Computed values

MgHg2Te3 (Cc); DFT-HSE06; theoretical energy gap: 1.00 eV
Na5PS4F2 (#38); DFT-HSE06; theoretical energy gap: 3.66 eV